Simulation summary

Within HSE06-D3(BJ)//r²SCAN+rVV10, the reaction N-H* + HfCp2Me2 → N-Hf(C5H5)2Me* + CH4 (HfCp2Me2 = bis(cyclopentadienyl)dimethylhafnium) at a full inhibitor layer of acetylacetone (enol) (bound by Hacac + NH2* → C5H7O2* + NH3; 3.4 per nm²), less one molecule per cell, on amorphous Si3N4 surface with 4.3 NH2 nm⁻² and 4.3 NH nm⁻² (slab cell with a surface area of 1.16 nm²) (remark: not checked against measurements; its edge-sharing tetrahedra may be unusually reactive; one patch of a glass that a learned potential made; the slab has a lower form) is found to have an ETS relative to the separated reactants of 2.03 eV, an energy barrier with respect to the adsorbed state of 2.83 eV, a transition-state energy difference between the inhibited and uninhibited surfaces (inhibited − uninhibited, each at its best site) of 2.10 eV, a reaction energy from the separated reactants to the adsorbed products of 0.57 eV and a ΔE_rxn (separated reactants → separated products) of -0.41 eV.
Within r²SCAN on r²SCAN+rVV10 geometries, an F atom (in F5Mo; bonded to Mo) of the adsorbed product of the step MoF6 → MoF5* + F* on pristine rhodium (111) substrate (adsorbed at an areal density of 1.01/nm²) (remark: the product may have lower forms) is found to have a F Bader charge (ground state) of -0.55 e, a Bader charge of F with the core hole (hole charge included) of 0.03 e and an increase in the adsorbate's Bader electron population with the core hole (an overestimate of the charge transfer) of 0.82.